Computed values

Task: estimate the BEEF-vdW on rev-vdW-DF2 geometries result for an ordered monolayer of the sulfonic acid C6H6O3S (R-SO3H → RSO3* + ½ H2, R = phenyl) on clean Ni(111) (3.21 molecules per nm², 1 per cell) (remark: not checked against measurements; uncertain by about 0.2 μB).
Answer: FM slab spin moment difference, coated minus uncoated 0.2 μB per molecule

Q: What does BEEF-vdW on rev-vdW-DF2 geometries give for an ordered monolayer of the phosphonic acid C7H9O3P (R-PO(OH)2 → RPO3H* + ½ H2, R = benzyl) on clean Co(0001) (3.17 molecules per nm², 1 per cell) (remark: not checked against measurements; uncertain by about 0.2 μB)?
A: The FM slab spin moment difference, coated minus uncoated is 0.0 μB per molecule.